First-principles data

With r2SCAN, we obtain for a Na_Ga center in monoclinic Ga₂O₃ (charge-state-specific ground-state geometry) (remark: not checked against measurements) a minimum principal component of the elastic dipole tensor, charge state -2, Fermi level at the valence band maximum (positive for expansion) of 9.8 eV, a median eigenvalue of Pij for q = -2 and EF = Ev (positive = lattice expansion) of 10.3 eV and a largest eigenvalue of the defect force-dipole tensor at charge -2, with the Fermi level at the valence band edge (positive when the defect expands the lattice) of 12.0 eV.

Calculations on Sn on Si's site in Si2N2O [Cmc21] (in its lowest form at each charge) with DD-r2SCAN (remark: not checked against measurements) yield a P_min (q = 0), lowest principal value of the elastic dipole tensor Pij (P > 0 for expansion) of 7.4 eV, a middle principal value of the elastic dipole tensor Pij at q = 0 (positive = expands the crystal) of 10.9 eV and a largest principal value of the elastic dipole tensor in charge state 0 (positive for lattice expansion) of 13.2 eV.

With DD-r2SCAN, we obtain for N on O's site next to interstitial H in rutile SnO2 [P42/mnm] (in its lowest form at each charge) (remark: not checked against measurements) a P_min (q = 0), lowest principal value of the elastic dipole tensor Pij (P > 0 for expansion) of 3.2 eV, a middle principal value of the elastic dipole tensor Pij at q = 0 (positive = expands the crystal) of 4.4 eV and a largest principal value of the elastic dipole tensor in charge state 0 (positive for lattice expansion) of 7.2 eV.

Calculations on Hᵢ–Hᵢ in CuAu-type In₀.₅Ga₀.₅As (alloy with ordered site occupancies, energetically preferred defect structure taken separately for each charge) with HSE06 (remark: not checked against measurements) yield a P_min (q = 0), lowest principal value of the elastic dipole tensor Pij (P > 0 for expansion) of 2.3 eV, a middle principal value of the elastic dipole tensor Pij at q = 0 (positive = expands the crystal) of 2.3 eV and a largest principal value of the elastic dipole tensor in charge state 0 (positive for lattice expansion) of 2.6 eV.

With DD-r2SCAN, we obtain for a S_O center in MgO [Fm-3m] (charge-state-specific ground-state geometry) (remark: not checked against measurements) a minimum principal component of the elastic dipole tensor, charge state +2, Fermi level at the valence band maximum (positive for expansion) of 12.8 eV, a median eigenvalue of Pij for q = +2 and EF = Ev (positive = lattice expansion) of 22.2 eV and a largest eigenvalue of the defect force-dipole tensor at charge +2, with the Fermi level at the valence band edge (positive when the defect expands the lattice) of 35.0 eV.

Calculations on interstitial H next to interstitial O in alpha-Al2O3 [R-3c] (in its lowest form at each charge) with HSE06 (remark: not checked against measurements) yield a minimum principal component of the elastic dipole tensor, charge state -1, Fermi level at the valence band maximum (positive for expansion) of 10.6 eV, a median eigenvalue of Pij for q = -1 and EF = Ev (positive = lattice expansion) of 17.5 eV and a largest eigenvalue of the defect force-dipole tensor at charge -1, with the Fermi level at the valence band edge (positive when the defect expands the lattice) of 33.1 eV.

With DD-r2SCAN, we obtain for a Zrᵢ center in diamond cubic Si [Fd-3m] (charge-state-specific ground-state geometry) (remark: the spin is unsure) a minimum principal component of the elastic dipole tensor, charge state +2, Fermi level at the valence band maximum (positive for expansion) of 10.8 eV, a median eigenvalue of Pij for q = +2 and EF = Ev (positive = lattice expansion) of 10.8 eV and a largest eigenvalue of the defect force-dipole tensor at charge +2, with the Fermi level at the valence band edge (positive when the defect expands the lattice) of 12.3 eV.

With HSE06, we obtain for Y on Ge's site in rutile GeO2 [P42/mnm] (in its lowest form at each charge) (remark: not checked against measurements) a minimum principal component of the elastic dipole tensor, charge state -1, Fermi level at the valence band maximum (positive for expansion) of 15.4 eV, a median eigenvalue of Pij for q = -1 and EF = Ev (positive = lattice expansion) of 31.8 eV and a largest eigenvalue of the defect force-dipole tensor at charge -1, with the Fermi level at the valence band edge (positive when the defect expands the lattice) of 34.3 eV.

Calculations on a Pb_Zr center in monoclinic ZrO₂ [P2₁/c] (charge-state-specific ground-state geometry) with HSE06 (remark: the supercell may bias an open shell's anisotropy; not checked against measurements) yield a minimum principal component of the elastic dipole tensor, charge state +1, Fermi level at the valence band maximum (positive for expansion) of 3.5 eV, a median eigenvalue of Pij for q = +1 and EF = Ev (positive = lattice expansion) of 6.2 eV and a largest eigenvalue of the defect force-dipole tensor at charge +1, with the Fermi level at the valence band edge (positive when the defect expands the lattice) of 10.7 eV.

With HSE06, we obtain for a W_Si center in 4H-SiC (charge-state-specific ground-state geometry) (remark: not checked against measurements) a P_min (q = 0), lowest principal value of the elastic dipole tensor Pij (P > 0 for expansion) of 7.5 eV, a middle principal value of the elastic dipole tensor Pij at q = 0 (positive = expands the crystal) of 13.2 eV and a largest principal value of the elastic dipole tensor in charge state 0 (positive for lattice expansion) of 13.2 eV.

Calculations on a Fe_Ti center in anatase TiO₂ [I4₁/amd] (charge-state-specific ground-state geometry) with r2SCAN (remark: the supercell may bias an open shell's anisotropy; not checked against measurements) yield a minimum principal component of the elastic dipole tensor, charge state -1, Fermi level at the valence band maximum (positive for expansion) of 0.6 eV, a median eigenvalue of Pij for q = -1 and EF = Ev (positive = lattice expansion) of 3.1 eV and a largest eigenvalue of the defect force-dipole tensor at charge -1, with the Fermi level at the valence band edge (positive when the defect expands the lattice) of 3.1 eV.

Calculations on a Snᵢ center in wurtzite ZnO [P6₃mc] (most stable configuration on the diffusion path) with PBEsol (remark: a rival form or path lies close; not checked against measurements) yield a minimum principal component of the elastic dipole tensor, charge state +2, Fermi level at the valence band maximum (positive for expansion) of 23.6 eV, a median eigenvalue of Pij for q = +2 and EF = Ev (positive = lattice expansion) of 25.7 eV and a largest eigenvalue of the defect force-dipole tensor at charge +2, with the Fermi level at the valence band edge (positive when the defect expands the lattice) of 28.0 eV.

Calculations on V_C–Ge_C in C [Fd-3m] (charge-state-specific ground-state geometry) with r2SCAN yield a minimum principal component of the elastic dipole tensor, charge state -2, Fermi level at the valence band maximum (positive for expansion) of -16.8 eV, a median eigenvalue of Pij for q = -2 and EF = Ev (positive = lattice expansion) of 32.7 eV and a largest eigenvalue of the defect force-dipole tensor at charge -2, with the Fermi level at the valence band edge (positive when the defect expands the lattice) of 32.7 eV.

Calculations on C on O's site next to N on O's site in HfZrO4 [Pc] (an ordered alloy, in its lowest form at each charge) with r2SCAN (remark: the supercell may bias an open shell's anisotropy; not checked against measurements) yield a P_min (q = 0), lowest principal value of the elastic dipole tensor Pij (P > 0 for expansion) of -11.6 eV, a middle principal value of the elastic dipole tensor Pij at q = 0 (positive = expands the crystal) of 8.1 eV and a largest principal value of the elastic dipole tensor in charge state 0 (positive for lattice expansion) of 17.5 eV.

Calculations on a La_Hf center in monoclinic HfO₂ [P2₁/c] (charge-state-specific ground-state geometry) with HSE06 (remark: the supercell may bias an open shell's anisotropy; not checked against measurements) yield a P_min (q = 0), lowest principal value of the elastic dipole tensor Pij (P > 0 for expansion) of 14.4 eV, a middle principal value of the elastic dipole tensor Pij at q = 0 (positive = expands the crystal) of 18.7 eV and a largest principal value of the elastic dipole tensor in charge state 0 (positive for lattice expansion) of 26.1 eV.

With HSE06, we obtain for V_Y–Si_Y in bixbyite Y₂O₃ (most stable configuration on the diffusion path) (remark: a rival form or path lies close; not checked against measurements) a minimum principal component of the elastic dipole tensor, charge state -2, Fermi level at the valence band maximum (positive for expansion) of -11.6 eV, a median eigenvalue of Pij for q = -2 and EF = Ev (positive = lattice expansion) of 2.8 eV and a largest eigenvalue of the defect force-dipole tensor at charge -2, with the Fermi level at the valence band edge (positive when the defect expands the lattice) of 16.4 eV.